Calculated properties

C11b Cr2Al (I4/mmm), -0.8% biaxial strain in the (110) plane by HISS → calculated band-gap energy 0.00 eV
Cl4 Pb1 Sr1 (P4/mmm), with the lattice vectors of BaPbCl$_4$ by HSE06 → calculated band-gap energy 4.37 eV
Al1 B1 Nb1 Ti2 (P4/mmm) by HSE06 (remark: without LO-TO splitting) → highest phonon wavenumber at q = 0 (without LO–TO splitting) 751 cm^-1
Be1 Hg3 Te4 (I-42m) by r²SCANh → V/N 31.4 Å3/atom
Ti3GaN (P4/mbm) by TM (remark: doubtful: it includes the strain energy of another functional's geometry) → formation enthalpy -1.07 eV/atom
Mg1 Ru4 Zr1 (F-43m), with the lattice vectors of MgZrCo$_4$ by HSE06 → min. optical phonon freq. at Γ (imag. as negative) 104.6 cm^-1
Mo1 N2 Ru1 Ti1 V1 (C2) by PBEsol (remark: doubtful: it relaxed to a cell whose proportions differ from the given one's by over 8%) → DOS within ~0.4 eV of E$_F$ 0.658 states/eV per atom, highest zone-center phonon frequency of the computed cell 704.5 cm^-1, formation energy referenced to the Imm2 phases of Ti$_2$MoRuN$_2$ and V$_2$MoRuN$_2$ -0.952 meV atom⁻¹
Cu1 Rh2 Ru1 Zr8 (I4/mmm) by r²SCAN+SOC → V/N 19.2 Å3/atom
Al1 In1 Ni1 (F-43m) by BLYP → V/N 18.6 Å3/atom
Cu1 Ge2 Ru1 Sr1 (I-4m2) by r²SCAN+rVV10 → formation enthalpy -0.40 eV/atom
Ag3 In1 Mg4 (P4/mmm) by r²SCAN → DOS within ~0.2 eV of E$_F$ 0.250 states/eV per atom
Ag2 S4 Ti1 Zn1 (I-4) by LDA (remark: doubtful: it includes the strain energy of another functional's geometry) → formation enthalpy -0.72 eV/atom
InAl3P3As (Pmm2) by r²SCAN → largest P–ligand distance in the first coordination shell 2.533 Å
ZrSnS2Se2 (P-3m1) by rVV10 → stiffness matrix element C44 10.78 GPa, Voigt-Reuss-Hill Poisson ratio ν$_{VRH}$ 0.255
Ba2 Pb1 S3 (P-3m1) by TASK → electron effective mass m* 0.52 mₑ
Au8 Mn1 Ni1 Sc2 (I4/mmm) by r²SCAN+rVV10 → V/N 17.0 Å3/atom
Cd2Hg2S3Te (Pm) by PBEsol → Debye temperature from elastic constants 164.5 K
Mn1 S1 Te1 (F-43m) by PET-OMat-S (machine-learned potential) → formation enthalpy -0.49 eV/atom
Ruddlesden-Popper Ba$_2$SnO$_4$, [110] axis strained uniaxially by -1% by PBEsol → energy difference ΔE with respect to the unstrained lattice 0.780 meV atom⁻¹, σ (uniaxial, tension positive) -1.551 GPa
CuO (F-43m), +1.2% uniaxial strain along [110] by r²SCAN → ρ$_{calc}$ 5.936 g cm⁻³, average nearest-neighbour interatomic distance 1.933 Å, min. Cu–1NN distance 1.933 Å, largest Cu–ligand distance in the first coordination shell 1.934 Å, average transverse strain -0.548 %; vs experiment: unstrained CuO (C2/c): density = 6.45 g/cm³ (298 K)
Ac1 Cs2 La1 S3 Te1 (Pm) by r²SCAN (remark: without LO-TO splitting) → highest phonon wavenumber at q = 0 (without LO–TO splitting) 228 cm^-1
Pd2 Tl3 (P-3m1) by HSE06 → compression modulus 71 GPa
Pt4 Sc1 Y1 Zn6 (Immm) by r²SCAN+SOC → DOS within ~0.4 eV of E$_F$ 0.462 states/eV per atom
Al1 Ga1 In2 S2 Te2 (Pm) by PBEsol → V/N 25.3 Å3/atom